First-principles data

- ordered SnS0.2Se0.8 (100) in C2/m, #12, 12.1 Å film: PBEsol (remark: doubtful: the cells may differ in a second way, such as a distortion that only some of them made, so their differences needn't come from the stated change) electron affinity χ 4.16 eV
- cesium tetrabromogallate (100) in Pnma, #62, 6.1 Å film: r2SCAN electron affinity χ 2.77 eV
- ordered AlP0.8As0.2 (010) in Cm, #8, 7.8 Å film: TM electron affinity χ 4.32 eV
- ordered GaP0.6As0.4 (100) in Imm2, #44, 5.9 Å film: LDA+SOC electron affinity χ 5.13 eV
- Na3SbCo2O6 in C2/m, (010) surface, 4.5 Å film: r2SCAN (remark: doubtful: the run may have ended in a false, metastable or unconverged electronic or spin state) electron affinity χ 3.06 eV
- potassium metathioborate (10-11) in R-3c, #167, 10.7 Å film: r2SCAN electron affinity χ 2.54 eV
- Cu2MnSiS4 (100) in I-42m, #121, 10.6 Å film: PBEsol electron affinity χ 5.92 eV
- RbLiHgF6 (11-20) in P312, #149, 8.1 Å film: HSE06 electron affinity χ 8.22 eV
- MgTl2SiTe4 (100) in I-42m, #121, 16.7 Å film: WC electron affinity χ 4.69 eV
- Ba2OsH6 (111) in Fm-3m, #225, 13.8 Å film: rVV10 electron affinity χ 1.29 eV
- Sn3GeSi2 (010) in Cm, #8, 8.5 Å film, hydrogen-capped: HSE06 electron affinity χ 3.26 eV
- Cu2HgSiS3Se (010) in Cm, #8, 11.6 Å film: HSE12s+SOC electron affinity χ 4.49 eV
- ScSe2 (001) in C2/m, #12, 15.7 Å film: r²SCAN+rVV10 electron affinity χ 4.37 eV
- Hf2Pt3S7Se3, freestanding sheet: HSE06 (remark: doubtful) electron affinity χ 4.47 eV
- Rb3LuF6 (010) in C2/m, #12, 6.6 Å film: PBEsol electron affinity χ 1.40 eV
- Bi2Te2Se in P21/m, (001) surface, 11.9 Å film: r2SCAN electron affinity χ 3.93 eV
- SrHSBr (11-20) in P6_3mc, #186, 7.0 Å film: rev-vdW-DF2 electron affinity χ 2.41 eV
- K3LaBr6 (11-20) in R-3, #148, 4.1 Å film: r2SCAN electron affinity χ 3.30 eV
- In3GaSe3S, sheet: PBEsol electron affinity χ 4.38 eV
- magnesium boronitride (0001) in P6_3/m, #176, 4.5 Å film: r2SCAN electron affinity χ 2.61 eV
- BaZrNb2O8 (10-10) in P-3m1, #164, 5.1 Å film: PBEsol electron affinity χ 4.98 eV
- CaBi2S4, freestanding sheet: LDA electron affinity χ 5.17 eV
- IrBiO4 (001) in P2_1/c, #14, 3.7 Å film: r²SCAN+D3(BJ) electron affinity χ 4.64 eV
- Ga3N2P in P3m1, (11-20) surface, 5.1 Å film: HSE06 electron affinity χ 3.99 eV
- SnF3 (001) in Fm-3m, #225, 13.0 Å film: mTASK electron affinity χ 3.35 eV
- ordered InSe0.5S0.5, freestanding sheet: rSCAN electron affinity χ 4.42 eV
- BaGaAlTe4, (100) film, about 8 Å thick (on the ordered crystal's own axes), with Se for the outermost Te: PBEsol+D3 electron affinity χ 3.40 eV
- Al3As2Sb (10-10) in P6_3mc, #186, 10.7 Å film: HSE06 electron affinity χ 3.70 eV
- Pb4SnTe5 (110) in I4/mmm, #139, 9.6 Å film: LDA electron affinity χ 4.06 eV
- Cs2NiBr5 (100) in I4mm, #107, 11.3 Å film: r2SCAN electron affinity χ 5.73 eV
- mercury(II) selenide (001) in Pmmn, #59, 6.4 Å film: GAM electron affinity χ 4.38 eV
- SnGe2SeTe2 (010) in Cm, #8, 8.4 Å film: PBEsol electron affinity χ 4.23 eV